DFT results

Calculations on gaseous CH2NMe2 (name: dimethylaminomethyl radical) with ωB97M-V without VV10//ωB97X-D3(BJ) (remark: not checked against measurements) yield a mean static electronic polarizability of 8.12 Å³.
Calculations on gaseous TaO2 (name: tantalum dioxide) with ωB97M-V without VV10//ωB97X-D3(BJ) (remark: not checked against measurements) yield a mean static electronic polarizability of 9.81 Å³.
With ωB97M-V without VV10//ωB97X-D3(BJ), we obtain for gaseous [AlI3]2 (name: aluminium triiodide dimer) (remark: not checked against measurements) a mean static electronic polarizability of 37.5 Å³.
Calculations on gaseous AlMe2(NEtMe) (name: (ethylmethylamido)dimethylaluminium) with ωB97M-V without VV10//ωB97X-D3(BJ) (remark: not checked against measurements) yield a mean static electronic polarizability of 14.8 Å³.
Calculations on gaseous SnCl2Br (name: bromodichlorotin) with ωB97M-V without VV10//ωB97X-D3(BJ) (remark: not checked against measurements) yield a mean static electronic polarizability of 13.9 Å³.
Calculations on gaseous PdO (name: palladium monoxide) with ωB97M-V without VV10//ωB97X-D3(BJ) (remark: not checked against measurements) yield a mean static electronic polarizability of 5.06 Å³.
With ωB97M-V without VV10//ωB97X-D3(BJ), we obtain for gaseous SnF2 (name: tin difluoride) (remark: not checked against measurements) a mean static electronic polarizability of 5.59 Å³.
With ωB97M-V without VV10//ωB97X-D3(BJ), we obtain for gaseous PtMe3 (name: trimethylplatinum) (remark: not checked against measurements) a mean static electronic polarizability of 12.7 Å³.